Simulation summary

hexagonal zirconium titanium tin silicide Zr3Ti3Sn2Si in P-62m, antimony replacing tin (Sb_{Sn}), doped with 16.7% antimony by HSE → electronic DOS in a window of about ±0.4 eV centered on the Fermi energy 0.330 states/eV per atom
tetragonal Y2Ge2Bi in P4/mbm by HSEsol → electronic DOS in a window of about ±0.4 eV centered on the Fermi energy 0.431 states/eV per atom
rhombohedral calcium iridium boride Ca2IrB in R3m, neutral iridium-site vacancy (V_{Ir}), supercell size: 28 atoms by WC → electronic DOS in a window of about ±0.4 eV centered on the Fermi energy 0.618 states/eV per atom
orthorhombic scandium zinc silicide Sc2Zn3Si in Fmmm, neutral zinc-site vacancy (V_{Zn}) (site 1 of 2), supercell size: 36 atoms by HSE → electronic DOS in a window of about ±0.4 eV centered on the Fermi energy 0.415 states/eV per atom
AmOCl in P4/nmm by OFR2 (remark: doubtful) → electronic DOS in a window of about ±0.4 eV centered on the Fermi energy 1.335 states/eV per atom, spin polarization near the Fermi level 100 %
La2Ni4SbAs3 in P-4m2, Si substituting for Sb, 1 in 4 by GGA-PBEsol → electronic DOS in a window of about ±0.4 eV centered on the Fermi energy 0.537 states/eV per atom
rhombohedral NbMo6 intermetallic in R-3, neutral interstitial oxygen atom (O_{i}), supercell size: 35 atoms by GGA-PBEsol → electronic DOS in a window of about ±0.4 eV centered on the Fermi energy 0.603 states/eV per atom
rhombohedral calcium nitride Ca2N in R-3m by HSE12 → electronic DOS in a window of about ±0.4 eV centered on the Fermi energy 0.203 states/eV per atom
trigonal yttrium germanide Y2Ge in P31m, neutral yttrium-site vacancy (V_{Y}) (12-fold site), supercell size: 27 atoms by r²SCAN → electronic DOS in a window of about ±0.4 eV centered on the Fermi energy 1.006 states/eV per atom
Sr3CaMgIn3 in R3m by r²SCAN → electronic DOS in a window of about ±0.4 eV centered on the Fermi energy 0.548 states/eV per atom, VRH shear modulus G 18.82 GPa, E_Hill 46.58 GPa, alloy formation enthalpy from the R-3m parent compounds Sr4MgIn3 and Ca4MgIn3 12.25 meV atom⁻¹, VRH Poisson's ratio 0.237, longitudinal wave speed cL in a polycrystal 3.578 km s⁻¹
tetragonal CaMgLaAg intermetallic in P4mm, indium replacing magnesium (In_{Mg}), site fraction 1/8 by r²SCAN+SOC → electronic DOS in a window of about ±0.4 eV centered on the Fermi energy 0.806 states/eV per atom
tetragonal Co5Pd intermetallic in P4/mmm, copper replacing cobalt (Cu_{Co}) (site 3 of 3), doped with 5% copper by GGA-PBEsol → electronic DOS in a window of about ±0.4 eV centered on the Fermi energy 1.036 states/eV per atom, spin polarization near the Fermi level -66.68 %, net spin magnetic moment per cell 33.71 μB, maximum local spin moment 1.829 μB